Calculated properties

According to PBEsol, CdZn₁₅S₁₀Te₆ [P3m1] (intermediate defect pair) has a pair association energy (negative favors association) of -0.037 eV.
According to optPBE-vdW, Ag₃ScAs₂O₇N [P1] (intermediate defect pair) (remark: doubtful: it includes the strain energy of another functional's geometry) has a pair association energy (negative favors association) of -0.586 eV.
At the PET-OMat-S (machine-learned potential) level, MoGe₅N₈ [Pmma] (pair in the close arrangement) shows a pair association energy (negative favors association) of -1.351 eV.
At the r²SCAN+SOC level, In₇CdP₄As₃Sb [P1] (pair in the close arrangement) (remark: doubtful: it includes the strain energy of another functional's geometry) shows a pair association energy (negative favors association) of 0.343 eV.
According to r2SCAN, the hafnium molybdenum germanide HfMo₁₁Ge₄ [Cc] (two widely spaced dopants) (remark: doubtful) has a pair association energy (negative favors association) of 0.064 eV.
According to optB88-vdW, Nb₂Ta₈C₇S [C2/m] (intermediate defect pair) (remark: doubtful: it includes the strain energy of another functional's geometry) has a pair association energy (negative favors association) of 0.133 eV.
At the LAK level, Al7SiP6As2 [P1] (close pair) (remark: doubtful: it includes the strain energy of another functional's geometry) shows a pair association energy (negative favors association) of 0.022 eV.
At the PET-OMAD-S (machine-learned potential) level, Ge₇SbSSe₆Te [P1] (pair in the close arrangement) (remark: doubtful: it includes the strain energy of another functional's geometry) shows a pair association energy (negative favors association) of 0.474 eV.